DFT results

formula & space group & method & result \\
\hline
HfNbMn4 & P-3m1 & r2SCAN meta-GGA & density of states at the Fermi level 0.67 per eV per atom \\
KCuSeBr6 & C2 & r2SCAN+rVV10 & formation energy from the elements -0.56 eV atom⁻¹ \\
stillwellite (CeSiBO$_{5}$) & P3$_{1}$ & r2SCAN+U & magnetic polarization J 0.13 T \\
hexagonal HoPtAs & P6$_{3}$/mmc & r2SCAN meta-GGA & EFG tensor eigenvalue V$_{zz}$ for As -9.44 ×10²¹ V/m²; arsenic electric field gradient (EFG) asymmetry parameter 0.00; magnitude of C$_{Q}$(As) 71.0 MHz; highest pure quadrupole resonance frequency of arsenic 35.5 MHz \\
orthorhombic DyCoC$_{2}$ & Amm2 & r2SCAN meta-GGA & formation energy from the elements -0.41 eV atom⁻¹ \\
La4Au3O4Cl & Amm2 & r2SCAN meta-GGA & electron m* (∥ a) 0.39 m₀; effective electron mass in the b direction 1.6 m₀; electron effective mass along [001] 5.6 m₀ \\
orthorhombic Cs$_{2}$TlI$_{3}$ & Immm & r2SCAN+rVV10 & volume per atom 51.3 Å3/atom \\
Zr6In2N & Fm-3m & r2SCAN meta-GGA & plasma energy 1.96 eV; root-mean-square Fermi velocity 1.88 ×10⁵ m/s; product of electrical resistivity ρ and carrier mean free path λ 26.5 ×10⁻¹⁶ Ω m²; transport spin polarization -78 % \\